{"compound": "SrPd2Ge2", "space_group": "I4/mmm", "method": "GGA-PBE", "formation energy per atom [eV per atom]": -0.71}
{"compound": "cubic Cs3VO4", "space_group": "P213, no. 198", "system": "spin-restricted", "method": "r²SCAN+U", "formation energy per atom [eV per atom]": -2.29}
{"compound": "tetragonal Nb5Si3", "space_group": "I4/mcm, no. 140", "method": "GGA-PBE", "formation energy per atom [eV per atom]": -0.65, "experiment": "formation enthalpy = -451.9 kJ/mol (tetragonal, 298 K)"}
{"compound": "orthorhombic TbAgZn", "space_group": "Pnma, no. 62", "method": "GGA-PBE", "formation energy per atom [eV per atom]": -0.35}
{"compound": "monoclinic AgHgMnCl5", "space_group": "Cc, no. 9", "method": "r²SCAN+rVV10", "formation energy per atom [eV per atom]": -1.07}
{"compound": "AlTaO4", "space_group": "I41/amd", "method": "GGA-PBE", "formation energy per atom [eV per atom]": -2.81}
{"compound": "monoclinic Co2NiB3", "space_group": "P21/m, no. 11", "method": "r²SCAN", "formation energy per atom [eV per atom]": -0.28}
{"compound": "cubic NiPtAl2", "space_group": "Fm-3m, no. 225", "method": "GGA-PBE", "formation energy per atom [eV per atom]": -0.81}
{"compound": "tetragonal FeAuS2", "space_group": "I-42d, no. 122", "method": "r²SCAN", "formation energy per atom [eV per atom]": -0.29}
{"compound": "orthorhombic IrPS", "space_group": "Pca21, no. 29", "method": "GGA-PBE", "formation energy per atom [eV per atom]": -0.76}
{"compound": "monoclinic BaPt(CN)4", "space_group": "C2/m, no. 12", "method": "r²SCAN+rVV10", "formation energy per atom [eV per atom]": -0.21}
{"compound": "C4O2N4S2", "space_group": "C2/m", "method": "PBE+D3", "formation energy per atom [eV per atom]": 0.01}
{"compound": "orthorhombic LaThAl2", "space_group": "Pmmn, no. 59", "method": "GGA-PBEsol", "formation energy per atom [eV per atom]": -0.28}
{"compound": "rhombohedral Cs4MgSb2", "space_group": "R-3m, no. 166", "method": "GGA-PBE", "formation energy per atom [eV per atom]": -0.43}
{"compound": "monoclinic Cu2VO3(PO4)", "space_group": "Cm, no. 8", "method": "r²SCAN", "formation energy per atom [eV per atom]": -1.84}
{"compound": "tetragonal CsMnN", "space_group": "P4/nmm, no. 129", "method": "r²SCAN", "formation energy per atom [eV per atom]": -0.32}